Calculated properties

r2SCAN gives TbPtIn (P-62m) a B_0 of 111 GPa. r2SCAN gives Y5CS5 (C2/m) a B_0 of 85 GPa. r2SCAN predicts that KNb3O8 (Cmcm) has a B_0 of 68 GPa. r2SCAN predicts that Sc2ZrNiAu2Al3 (Amm2) has a B_0 of 126 GPa. r2SCAN+rVV10 predicts that Ba2RhAg (R3m) has a B_0 of 21 GPa. r2SCAN predicts that Al2GeS4 (C2/m) has a B_0 of 69 GPa. r2SCAN+rVV10 predicts that BaAgP (P213) has a B_0 of 46 GPa. r2SCAN predicts that Sr2ScPd3Sb4 (P-4m2) has a B_0 of 75 GPa. r2SCAN+rVV10 predicts that Ge2SeS (P21/m) has a B_0 of 30 GPa. r2SCAN predicts that Pt7InB2 (C222) has a B_0 of 232 GPa. r2SCAN predicts that Ti2FeCoIr2Al2 (P-4m2) has a B_0 of 220 GPa. r2SCAN gives Y2NiIrAl4 (Amm2) a B_0 of 101 GPa.